Computed values

rhombohedral Ba3H2S2Br4 in R3m by r2SCAN+rVV10 -> magnetic moment 0.00 μB per atom